{"formula": "ReBaH9", "sg": "No. 194", "case": "mobile holes (h⁺)", "xc": "HSE06+SOC", "thermoelectric power at 900 K and a carrier density of 1e+18 cm⁻³ [uV/K]": 654, "thermoelectric power at 900 K and a carrier density of 1e+19 cm⁻³ [uV/K]": 457, "thermoelectric power at 900 K and a carrier density of 1e+20 cm⁻³ [uV/K]": 271, "thermoelectric power at 900 K and a carrier density of 1e+21 cm⁻³ [uV/K]": 128}
{"formula": "Mg3N2", "sg": "No. 167", "case": "negative charge carriers (e⁻)", "xc": "r²SCAN+SOC", "thermoelectric power at 900 K and a carrier density of 1e+18 cm⁻³ [uV/K]": -439, "thermoelectric power at 900 K and a carrier density of 1e+19 cm⁻³ [uV/K]": -246, "thermoelectric power at 900 K and a carrier density of 1e+20 cm⁻³ [uV/K]": -92}
{"formula": "RbSc5Te8", "sg": "C2/m", "case": "holes", "xc": "HSE06+SOC", "thermoelectric power at 900 K and a carrier density of 1e+18 cm⁻³ [uV/K]": 285, "thermoelectric power at 900 K and a carrier density of 1e+19 cm⁻³ [uV/K]": 356, "thermoelectric power at 900 K and a carrier density of 1e+20 cm⁻³ [uV/K]": 187, "thermoelectric power at 900 K and a carrier density of 1e+21 cm⁻³ [uV/K]": 45}
{"formula": "alpha-TiNBr", "case": "mobile holes (h⁺)", "xc": "r²SCAN+SOC", "remark": "The undoped crystal's own electrons and holes change the coefficient by 10 μV/K or more up to 10¹⁸ per cm³ at 900 K, and the second set's often at heavier doping and lower temperature too. Those values hang on the gap, and on giving electrons and holes the same relaxation time. r2SCAN usually makes a gap too narrow. HSE06 gives these bands a gap of 1.61 eV", "thermoelectric power at 900 K and a carrier density of 1e+18 cm⁻³ [uV/K]": 461, "thermoelectric power at 900 K and a carrier density of 1e+19 cm⁻³ [uV/K]": 387, "thermoelectric power at 900 K and a carrier density of 1e+20 cm⁻³ [uV/K]": 198, "thermoelectric power at 900 K and a carrier density of 1e+21 cm⁻³ [uV/K]": 75}
{"formula": "Ag2HgSiSe4", "sg": "I-42m", "case": "holes", "xc": "r²SCAN+SOC", "remark": "The undoped crystal's own electrons and holes change the coefficient by 10 μV/K or more up to 10¹⁹ per cm³ at 600 K and up to 10²⁰ at 900 K, and the second set's often at heavier doping and lower temperature too. Those values, of which some even have their sign reversed, hang on the gap, and on giving electrons and holes the same relaxation time. r2SCAN usually makes a gap too narrow. HSE06 gives these bands a gap of 0.94 eV", "thermoelectric power at 900 K and a carrier density of 1e+18 cm⁻³ [uV/K]": -131, "thermoelectric power at 900 K and a carrier density of 1e+19 cm⁻³ [uV/K]": 34, "thermoelectric power at 900 K and a carrier density of 1e+20 cm⁻³ [uV/K]": 322, "thermoelectric power at 900 K and a carrier density of 1e+21 cm⁻³ [uV/K]": 162}
{"formula": "HfSr4O6", "sg": "No. 167", "case": "negative charge carriers (e⁻)", "xc": "r²SCAN+SOC", "thermoelectric power at 900 K and a carrier density of 1e+18 cm⁻³ [uV/K]": -771, "thermoelectric power at 900 K and a carrier density of 1e+19 cm⁻³ [uV/K]": -573, "thermoelectric power at 900 K and a carrier density of 1e+20 cm⁻³ [uV/K]": -374, "thermoelectric power at 900 K and a carrier density of 1e+21 cm⁻³ [uV/K]": -170}
{"formula": "MgB2F8", "sg": "No. 12", "case": "negative charge carriers (e⁻)", "xc": "HSE06+SOC", "thermoelectric power at 900 K and a carrier density of 1e+18 cm⁻³ [uV/K]": -577, "thermoelectric power at 900 K and a carrier density of 1e+19 cm⁻³ [uV/K]": -379, "thermoelectric power at 900 K and a carrier density of 1e+20 cm⁻³ [uV/K]": -191}
{"formula": "RuPSe", "sg": "No. 14", "case": "negative charge carriers (e⁻)", "xc": "HSE06+SOC", "thermoelectric power at 900 K and a carrier density of 1e+18 cm⁻³ [uV/K]": -88, "thermoelectric power at 900 K and a carrier density of 1e+19 cm⁻³ [uV/K]": -491, "thermoelectric power at 900 K and a carrier density of 1e+20 cm⁻³ [uV/K]": -325, "thermoelectric power at 900 K and a carrier density of 1e+21 cm⁻³ [uV/K]": -156}
{"formula": "BiY3O7", "sg": "No. 63", "case": "mobile holes (h⁺)", "xc": "r²SCAN+SOC", "thermoelectric power at 900 K and a carrier density of 1e+18 cm⁻³ [uV/K]": 748, "thermoelectric power at 900 K and a carrier density of 1e+19 cm⁻³ [uV/K]": 550, "thermoelectric power at 900 K and a carrier density of 1e+20 cm⁻³ [uV/K]": 353, "thermoelectric power at 900 K and a carrier density of 1e+21 cm⁻³ [uV/K]": 166}